First-principles data

With AFQMC, we obtain for tetragonal ClF4Li in No. 82 an E_coh of 2.373 eV per atom.
Calculations on monoclinic bismuth selenobromide in No. 11 with AFQMC yield an E_coh of 2.810 eV per atom.
Calculations on monoclinic As2B5N2P in No. 8 with AFQMC yield an E_coh of 5.063 eV per atom.
With AFQMC, we obtain for tetragonal C2CuRb in No. 123 an E_coh of 4.646 eV per atom.
Calculations on Ba2SH2 in I4/mmm with AFQMC yield an E_coh of 3.580 eV per atom.
Calculations on monoclinic Al3As3InP in No. 6 with AFQMC yield an E_coh of 3.784 eV per atom.
With AFQMC, we obtain for monoclinic AlBrS in No. 12 an E_coh of 3.975 eV per atom.
Calculations on hexagonal AsBeNa in No. 194 with AFQMC yield an E_coh of 3.028 eV per atom.
Calculations on orthorhombic ordered In0.25Al0.75As in No. 25 with AFQMC yield an E_coh of 3.701 eV per atom.
With AFQMC, we obtain for CsNO2 in Imm2 an E_coh of 3.711 eV per atom.
With AFQMC, we obtain for cubic Ca2CdH6 in No. 225 an E_coh of 2.263 eV per atom.
With AFQMC, we obtain for orthorhombic ordered ZnCl1.5Br0.5 in No. 25 an E_coh of 2.692 eV per atom.